According to HSE06, a regular O atom (as a self-trapping site) near the interface of amorphous HfO2 on amorphous SiO2 (distance to interface 2 = 4.6 Å, in a-HfO<sub>2</sub>, Hf coordination number 2) (remark: one site in one model; a metastable level; the defect moves or rebonds away from this site; not converged with the cell's size; this method missed its lab check; includes rebonding) has an unrelaxed trap level (+2 → +1, initial-state geometry) above the valence band top of amorphous HfO<sub>2</sub> of 5.61 eV and a mass-weighted displacement ΔQ between charge states +2 and +1 of 12.6 amu^½ Å.